formula, case, method, r_Ga–Cl (bond formed during the reaction) [Å], Mayer bond order for the gallium–chlorine bond established in the course of the reaction
ligand-exchange intermediate for HfCl₄(g) + Ga(CH₃)₃(g) → Hf(CH₃)Cl₃(g) + Ga(CH₃)₂Cl(g), "off-pathway species, S = 0, with both reactant-side and product-side bonds", ωB97X-D3(BJ), 2.40, 0.48